First-principles data

formula; case; method; remark; result
Si₂Ge≡Ge• centre near the SiO₂/relaxed Si₀.₅Ge₀.₅(001) interface; 1.4 Å into the Si0.5Ge0.5 from interface 1, total charge 0, reaction: Ge-H + H2O → Ge-OH + H2; r2SCAN + transition-state theory with a kT/h prefactor; "one path at one site in one model; not checked against measurements"; "log10 of the zero-point-corrected forward rate per second (at 125 °C) -4.6; log10 of the zero-point-corrected forward rate per second (at 400 °C) 2.8; log10 of the zero-point-corrected reverse rate per second (at 125 °C) -1.3; log10 of the zero-point-corrected reverse rate per second (at 400 °C) 4.7"
•Si≡Si3 defect near the HfSiO₄/Si(001) interface; 0.5 Å into the Si from interface 2, the lower (001) face of Si against HfSiO4, total charge 0, reaction: Si-H → H in one of that atom's back bonds; HISS + transition-state theory with a kT/h prefactor; "one path at one site in one model; the same calculation in HSE06 missed its lab check"; "log10 of the zero-point-corrected forward rate per second (at 125 °C) -9.6; log10 of the zero-point-corrected forward rate per second (at 400 °C) -0.2; log10 of the zero-point-corrected reverse rate per second (at 125 °C) 10.5; log10 of the zero-point-corrected reverse rate per second (at 400 °C) 11.7"
an O vacancy near the interface of HfO2 on Ge(001); 0.4 Å into the amorphous HfO2 from interface 1, the upper (001) face of Ge against HfO2, total charge +2, reaction: H in the O vacancy + H on a nearby anion → the vacancy + H2; r2SCAN + transition-state theory with a kT/h prefactor; "one path at one site in one model; not checked against measurements"; "log10 of the zero-point-corrected forward rate per second (at 125 °C) -7.5; log10 of the zero-point-corrected forward rate per second (at 400 °C) 1.1; log10 of the zero-point-corrected reverse rate per second (at 125 °C) 2.0; log10 of the zero-point-corrected reverse rate per second (at 400 °C) 6.7"
regular Hf-O bond in the near-interface region of HfO₂ on the (0001) surface of GaN; 1.4 Å into the amorphous HfO2 from interface 1, the Ga face, (0001), of GaN against HfO2, total charge 0, reaction: among the atoms of Hf-O + H2, a step that breaks H-H and forms O-H, Hf-H and Hf-H; r2SCAN+rVV10 + transition-state theory with a kT/h prefactor; "one path at one site in one model; a more direct path may be much lower; not checked against measurements"; "log10 of the zero-point-corrected forward rate per second (at 125 °C) 1.8; log10 of the zero-point-corrected forward rate per second (at 400 °C) 6.6; log10 of the zero-point-corrected reverse rate per second (at 125 °C) 1.8; log10 of the zero-point-corrected reverse rate per second (at 400 °C) 6.6"
Si•(O₂Si) dangling bond near the Si(111)/SiO₂ boundary; 1.4 Å into the amorphous SiO2 from interface 1, total charge 0, reaction: Si• + HF → Si-F + H; HSE06 + transition-state theory with a kT/h prefactor; "one path at one site in one model; the released atom ends up bonded, not free; not checked against measurements"; "log10 of the zero-point-corrected forward rate per second (at 125 °C) 11.0; log10 of the zero-point-corrected forward rate per second (at 400 °C) 12.0"
near-interface Si dangling bond with three N back-bonds at Si₃N₄ on both polar faces of Al₀.₂₅Ga₀.₇₅N; 1.0 Å into the amorphous Si3N4 from interface 2, the N face, (000-1), of Al0.25Ga0.75N against Si3N4, total charge 0, reaction: Si-H + NH3 → Si-NH2 + H2; RPBE + transition-state theory with a kT/h prefactor; "one path at one site in one model; not checked against measurements"; "log10 of the zero-point-corrected forward rate per second (at 125 °C) -7.7; log10 of the zero-point-corrected forward rate per second (at 400 °C) 0.9; log10 of the zero-point-corrected reverse rate per second (at 125 °C) -1.7; log10 of the zero-point-corrected reverse rate per second (at 400 °C) 4.5"
a regular Si-O bond near the interface of orthorhombic Hf0.5Zr0.5O2(100) on amorphous SiO2; 0.6 Å into the amorphous SiO2 from interface 1, total charge 0, reaction: Si-O + HCl → Si-Cl + H-O; r2SCAN+rVV10 + transition-state theory with a kT/h prefactor; "one path at one site in one model; not checked against measurements"; "log10 of the zero-point-corrected forward rate per second (at 125 °C) -25.7; log10 of the zero-point-corrected forward rate per second (at 400 °C) -9.7; log10 of the zero-point-corrected reverse rate per second (at 125 °C) -12.4; log10 of the zero-point-corrected reverse rate per second (at 400 °C) -1.8"
Ge dangling bond with two Ge and one O back bonds near the Ge(001)/Al₂O₃ interface; 0.3 Å into the Ge from interface 2, the lower (001) face of Ge against Al2O3, total charge 0, reaction: Ge-H + H2O → Ge-OH + H2; RPBE + transition-state theory with a kT/h prefactor; "one path at one site in one model; not checked against measurements"; "log10 of the zero-point-corrected forward rate per second (at 125 °C) -5.7; log10 of the zero-point-corrected forward rate per second (at 400 °C) 2.1; log10 of the zero-point-corrected reverse rate per second (at 125 °C) 5.3; log10 of the zero-point-corrected reverse rate per second (at 400 °C) 8.6"